Calculated properties

DFT-PBEsol predicts that Y at a Σ = 7 (321)[1̄11] symmetric tilt boundary in BCC Mo (one segregated atom for every 0.93 nm² of boundary) (remark: the same calculation in r2SCAN missed its lab check) has an E_seg at the most favorable segregation site, relative to a substitutional site in bulk Mo (negative if bound) of -1.72 eV. DFT-r2SCAN predicts that Sn at the Mo(110)/TiN(111) coincidence interface with N-terminated TiN (on the highest-compression Mo site, 1 solute per 0.98 nm², 14:13 surface-cell ratio, 0.8° in-plane rotation, TiN under 0.2% and -2.7% strain) (remark: not checked against measurements; an idealized interface, with no sites tried inside the TiN) has a segregation energy ΔE_seg from a bulk Mo substitutional site (negative if bound) of 1.73 eV. RPBE predicts that Hf at the Mo/β-Si₃N₄ coincidence phase boundary, (110) plane of Mo against (0001) plane of β-Si₃N₄ (Γ = 1/1.05 atoms/nm², 15:2 interface supercell, twisted by 19.5°, Si₃N₄ lattice strained 3.6% and 1.5%) (remark: not checked against measurements; an idealized interface, with no sites tried inside the Si3N4) has an E_seg at the most favorable segregation site, relative to a substitutional site in bulk Mo (negative if bound) of -1.19 eV. r²SCAN+rVV10 predicts that Cl solute at the Mo(110)∥BLG coincidence-lattice interface (most open Mo lattice site, one substitutional solute per 1.12 nm² of interface, 16:22 surface-cell coincidence, 6.2° rotation between lattices, graphene strain -0.1% / -2.6%) (remark: not checked against measurements; an idealized interface, with no sites tried inside the graphene; the boundary rebuilt around the solute) has a segregation energy ΔE_seg from a bulk Mo substitutional site (negative if bound) of -3.64 eV.